With r2SCAN meta-GGA, we obtain for MgRu2Al2 (space group No. 127) a plasma frequency of 2.60 eV, a rms Fermi velocity of 3.55 ×10⁵ m/s, a resistivity times mean free path of 27.9 ×10⁻¹⁶ Ω m², a lowest plasma frequency of 2.22 eV, a highest plasma frequency of 2.77 eV and a resistivity times mean free path along best axis of 25.4 ×10⁻¹⁶ Ω m².

With r2SCAN meta-GGA, we obtain for SrRh6SiP3 (space group No. 187) a plasma frequency of 3.14 eV, a rms Fermi velocity of 3.53 ×10⁵ m/s, a resistivity times mean free path of 19.3 ×10⁻¹⁶ Ω m², a lowest plasma frequency of 2.95 eV, a highest plasma frequency of 3.23 eV and a resistivity times mean free path along best axis of 18.7 ×10⁻¹⁶ Ω m².